Simulation summary

r2SCAN+U predicts that Sr2FeTiO6 (space group No. 166) has a magnetic moment per atom of 0.40 μB per atom.
r2SCAN+rVV10 gives LaGaO3 (space group No. 74) a magnetic moment per atom of 0.00 μB per atom.
r²SCAN gives KMn3O6 (space group C2/m) (remark: the magnetic order is undecided) a magnetic moment per atom of 0.00 μB per atom.
r2SCAN+rVV10 gives Mo2Ir (space group No. 63) a magnetic moment per atom of 0.00 μB per atom.